titanium dioxide in P42/mnm, rutile-type structure, shear on (110) along [001], other stresses relaxed / r²SCAN (remark: past the first instability in r2SCAN) / d(Ti–O) of the most stretched bond at shear strain γ = 3.5% 1.983 Å / d(Ti–O) of the most stretched bond at shear strain γ = 7% 1.991 Å / d(Ti–O) of the most stretched bond at shear strain γ = 10.5% 2.004 Å / d(Ti–O) of the most stretched bond at shear strain γ = 14% 2.024 Å / d(Ti–O) of the most stretched bond at shear strain γ = 17.5% 2.053 Å / d(Ti–O) of the most stretched bond at shear strain γ = 21% 2.095 Å